Calculated properties

Within r²SCAN+rVV10, CsRbInBr₃ (Cmmm) is found to have a Cs 5p orbital occupancy per atom of 6.0, a DOS-weighted average of E − E_VBM over occupied Cs 5p states of -9.03 eV, a Rb 4p orbital occupancy per atom of 6.0, a DOS-weighted average of E − E_VBM over occupied Rb 4p states of -11.77 eV, an In 5s orbital occupancy per atom of 1.7 and a DOS-weighted average of E − E_VBM over occupied In 5s states of -4.10 eV.
Ba2CuSn3 (Fmmm) was studied in r²SCAN, where its Ba 5p orbital occupancy per atom equals 6.0, its occupied Ba 5p band center relative to the Fermi level equals -13.87 eV, its Cu 3d orbital occupancy per atom equals 9.8, its occupied Cu 3d band center relative to the Fermi level equals -2.85 eV, its Sn 5s orbital occupancy per atom equals 1.5 and its occupied Sn 5s band center relative to the Fermi level equals -7.36 eV.
Within r²SCAN, La₂EuRhPt₂Pb₃ (Amm2) is found to have a La 5d orbital occupancy per atom of 2.1, an occupied La 5d band center relative to the Fermi level of -2.56 eV, a La 4f orbital occupancy per atom of 0.2, an occupied La 4f band center relative to the Fermi level of -1.90 eV, a Eu 5d orbital occupancy per atom of 1.7 and an occupied Eu 5d band center relative to the Fermi level of -2.93 eV.
Pb₂MnV₂O₈(OH) (P2₁/m) was studied in r²SCAN+U, where its Pb 6s orbital occupancy per atom equals 1.9, its DOS-weighted average of E − E_VBM over occupied Pb 6s states equals -5.84 eV, its Pb 6p orbital occupancy per atom equals 0.8, its DOS-weighted average of E − E_VBM over occupied Pb 6p states equals -3.87 eV, its Mn 3d orbital occupancy per atom equals 4.9 and its DOS-weighted average of E − E_VBM over occupied Mn 3d states equals -3.87 eV.
TiRh₂Sn₂ (Pmmn) was studied in r²SCAN, where its Sn 5p orbital occupancy per atom equals 2.7 and its occupied Sn 5p band center relative to the Fermi level equals -3.71 eV.
SrPd₂CuGa₄ (R-3m) was studied in r²SCAN, where its Ga 4p orbital occupancy per atom equals 2.3 and its occupied Ga 4p band center relative to the Fermi level equals -3.37 eV.
CoH2Br2 (C2/m) was studied in r²SCAN+U+rVV10, where its Co 3d orbital occupancy per atom equals 7.3, its DOS-weighted average of E − E_VBM over occupied Co 3d states equals -3.39 eV, its H 1s orbital occupancy per atom equals 1.0, its DOS-weighted average of E − E_VBM over occupied H 1s states equals -3.93 eV, its Br 4p orbital occupancy per atom equals 5.5 and its DOS-weighted average of E − E_VBM over occupied Br 4p states equals -2.03 eV.
CsScGeCl₆ (P312) was studied in r²SCAN+rVV10, where its Cl 3p orbital occupancy per atom equals 5.5 and its DOS-weighted average of E − E_VBM over occupied Cl 3p states equals -2.37 eV.
Tl₃Ac₂SbTe₆ (C2/m) was studied in r²SCAN+rVV10, where its Sb 5s orbital occupancy per atom equals 1.9, its DOS-weighted average of E − E_VBM over occupied Sb 5s states equals -8.68 eV, its Sb 5p orbital occupancy per atom equals 2.6, its Te 5s orbital occupancy per atom equals 1.7, its DOS-weighted average of E − E_VBM over occupied Te 5s states equals -10.54 eV and its Te 5p orbital occupancy per atom equals 4.4.
Ru₂TaAl (P4/mmm) was studied in r²SCAN, where its Ru 4d orbital occupancy per atom equals 7.4, its occupied Ru 4d band center relative to the Fermi level equals -3.04 eV, its Ta 5d orbital occupancy per atom equals 3.7, its occupied Ta 5d band center relative to the Fermi level equals -3.71 eV, its Al 3p orbital occupancy per atom equals 2.2 and its occupied Al 3p band center relative to the Fermi level equals -3.87 eV.
CoNiZn₆ (I4/mmm) was studied in r²SCAN, where its Co 3d orbital occupancy per atom equals 8.0, its occupied Co 3d band center relative to the Fermi level equals -2.19 eV, its Ni 3d orbital occupancy per atom equals 9.1, its occupied Ni 3d band center relative to the Fermi level equals -1.73 eV, its Zn 3d orbital occupancy per atom equals 10 and its occupied Zn 3d band center relative to the Fermi level equals -7.82 eV.
KSeCN (P21/c) was studied in r²SCAN+rVV10, where its Se 4p orbital occupancy per atom equals 4.4 and its DOS-weighted average of E − E_VBM over occupied Se 4p states equals -1.47 eV.
Within r²SCAN+rVV10, Ba2ScSnSe5 (Cmc21) is found to have a Ba 5p orbital occupancy per atom of 6.0, an occupied Ba 5p band center relative to the Fermi level of -13.54 eV, a Sc 3d orbital occupancy per atom of 1.6, a Sn 5s orbital occupancy per atom of 1.6, an occupied Sn 5s band center relative to the Fermi level of -7.09 eV and a Sn 5p orbital occupancy per atom of 2.0.
Ag₁₂SnTe₇ (R-3) was studied in r²SCAN+rVV10, where its Ag 4d orbital occupancy per atom equals 9.9, its DOS-weighted average of E − E_VBM over occupied Ag 4d states equals -4.75 eV, its Sn 5s orbital occupancy per atom equals 1.8, its DOS-weighted average of E − E_VBM over occupied Sn 5s states equals -6.29 eV, its Sn 5p orbital occupancy per atom equals 2.0 and its Te 5s orbital occupancy per atom equals 1.8.
ScMgTi (P4/nmm) was studied in r²SCAN, where its Sc 3d orbital occupancy per atom equals 2.0, its occupied Sc 3d band center relative to the Fermi level equals -1.04 eV, its Ti 3d orbital occupancy per atom equals 2.9 and its occupied Ti 3d band center relative to the Fermi level equals -1.12 eV.
Ti₄Mo₂Si₃C₃ (C2/c) was studied in r²SCAN, where its Ti 3d orbital occupancy per atom equals 2.9, its occupied Ti 3d band center relative to the Fermi level equals -2.87 eV, its Mo 4d orbital occupancy per atom equals 5.2, its occupied Mo 4d band center relative to the Fermi level equals -3.66 eV, its Si 3p orbital occupancy per atom equals 2.8 and its occupied Si 3p band center relative to the Fermi level equals -3.75 eV.
Within r²SCAN+rVV10, CuHTe (P-1) is found to have a Cu 3d orbital occupancy per atom of 9.8, an occupied Cu 3d band center relative to the Fermi level of -2.95 eV, a H 1s orbital occupancy per atom of 1.0, an occupied H 1s band center relative to the Fermi level of -6.45 eV, a Te 5s orbital occupancy per atom of 1.9 and an occupied Te 5s band center relative to the Fermi level of -11.53 eV.
Ca₂BN₂ (I4/mmm) was studied in r²SCAN, where its B 2p orbital occupancy per atom equals 1.6, its occupied B 2p band center relative to the Fermi level equals -5.69 eV, its N 2p orbital occupancy per atom equals 4.5 and its occupied N 2p band center relative to the Fermi level equals -4.95 eV.
hexagonal Sb₂Te was studied in r²SCAN+rVV10, where its Sb 5s orbital occupancy per atom equals 1.8, its occupied Sb 5s band center relative to the Fermi level equals -9.47 eV, its Sb 5p orbital occupancy per atom equals 3.0, its occupied Sb 5p band center relative to the Fermi level equals -3.69 eV, its Te 5s orbital occupancy per atom equals 1.9 and its occupied Te 5s band center relative to the Fermi level equals -11.84 eV.
RaPb(SO₄)₂ (Pmc2₁) was studied in r²SCAN, where its O 2p orbital occupancy per atom equals 4.9 and its DOS-weighted average of E − E_VBM over occupied O 2p states equals -2.54 eV.
CsPbAlSe₃ (Cmcm) was studied in r²SCAN+rVV10, where its Cs 5p orbital occupancy per atom equals 6.0, its DOS-weighted average of E − E_VBM over occupied Cs 5p states equals -8.66 eV, its Pb 6s orbital occupancy per atom equals 2.0, its DOS-weighted average of E − E_VBM over occupied Pb 6s states equals -6.98 eV, its Pb 6p orbital occupancy per atom equals 1.6 and its Al 3p orbital occupancy per atom equals 1.7.
Within r²SCAN, NaAcP₂S₆ (P-1) is found to have an Ac 6d orbital occupancy per atom of 1.7, an Ac 5f orbital occupancy per atom of 0.4, a DOS-weighted average of E − E_VBM over occupied Ac 5f states of -1.91 eV, a P 3p orbital occupancy per atom of 2.9, a S 3p orbital occupancy per atom of 4.6 and a DOS-weighted average of E − E_VBM over occupied S 3p states of -1.97 eV.
C₉H₅F₃Hg (P2₁2₁2₁) was studied in r²SCAN+rVV10, where its F 2p orbital occupancy per atom equals 5.1 and its DOS-weighted average of E − E_VBM over occupied F 2p states equals -5.78 eV.
Within r²SCAN, FeNi₆Pt₂ (C2/m) is found to have a Fe 3d orbital occupancy per atom of 6.6, an occupied Fe 3d band center relative to the Fermi level of -3.58 eV, a Ni 3d orbital occupancy per atom of 8.8, an occupied Ni 3d band center relative to the Fermi level of -2.21 eV, a Pt 5d orbital occupancy per atom of 9.0 and an occupied Pt 5d band center relative to the Fermi level of -3.89 eV.
Within r²SCAN, CaCoSi₃ (I4mm) is found to have a Co 3d orbital occupancy per atom of 8.1, an occupied Co 3d band center relative to the Fermi level of -1.94 eV, a Si 3p orbital occupancy per atom of 3.0 and an occupied Si 3p band center relative to the Fermi level of -3.74 eV.
Within r²SCAN, Y₃Ir₂In₃ (P-62m) is found to have an Y 4d orbital occupancy per atom of 2.1, an occupied Y 4d band center relative to the Fermi level of -2.42 eV, an Ir 5d orbital occupancy per atom of 8.2, an occupied Ir 5d band center relative to the Fermi level of -2.24 eV, an In 5s orbital occupancy per atom of 1.1 and an occupied In 5s band center relative to the Fermi level of -5.76 eV.
C7H14Cl2N6OS2 (P-1) was studied in r²SCAN+rVV10, where its N 2p orbital occupancy per atom equals 3.8, its DOS-weighted average of E − E_VBM over occupied N 2p states equals -5.25 eV, its S 3p orbital occupancy per atom equals 3.9, its DOS-weighted average of E − E_VBM over occupied S 3p states equals -2.93 eV, its Cl 3p orbital occupancy per atom equals 5.7 and its DOS-weighted average of E − E_VBM over occupied Cl 3p states equals -0.79 eV.
TlCdO(PO₄) (C2/c) was studied in r²SCAN, where its Tl 6s orbital occupancy per atom equals 0.8, its DOS-weighted average of E − E_VBM over occupied Tl 6s states equals -5.52 eV, its Tl 6p orbital occupancy per atom equals 0.7, its DOS-weighted average of E − E_VBM over occupied Tl 6p states equals -4.10 eV, its Cd 4d orbital occupancy per atom equals 9.9 and its DOS-weighted average of E − E_VBM over occupied Cd 4d states equals -6.74 eV.
Within r²SCAN, Pd₂Cu₈Zn (P-1) is found to have a Pd 4d orbital occupancy per atom of 9.5, an occupied Pd 4d band center relative to the Fermi level of -3.16 eV, a Cu 3d orbital occupancy per atom of 9.8, an occupied Cu 3d band center relative to the Fermi level of -2.89 eV, a Zn 3d orbital occupancy per atom of 10 and an occupied Zn 3d band center relative to the Fermi level of -7.63 eV.
Within r²SCAN, TiPtGa₂ (P4/mmm) is found to have a Ti 3d orbital occupancy per atom of 3.0, an occupied Ti 3d band center relative to the Fermi level of -1.98 eV, a Pt 5d orbital occupancy per atom of 8.9, an occupied Pt 5d band center relative to the Fermi level of -3.85 eV, a Ga 4s orbital occupancy per atom of 1.1 and an occupied Ga 4s band center relative to the Fermi level of -7.11 eV.
Within r²SCAN+U, InVMo₂O₈ (P-3m1) is found to have a Mo 4d orbital occupancy per atom of 3.4, a DOS-weighted average of E − E_VBM over occupied Mo 4d states of -5.47 eV, an O 2p orbital occupancy per atom of 4.8 and a DOS-weighted average of E − E_VBM over occupied O 2p states of -3.91 eV.
Within r²SCAN, Remeika phase Sm₃Ir₄Sn₁₃ is found to have a Sm 5d orbital occupancy per atom of 2.2, an occupied Sm 5d band center relative to the Fermi level of -2.92 eV, an Ir 5d orbital occupancy per atom of 8.2, an occupied Ir 5d band center relative to the Fermi level of -3.17 eV, a Sn 5s orbital occupancy per atom of 1.4 and an occupied Sn 5s band center relative to the Fermi level of -7.51 eV.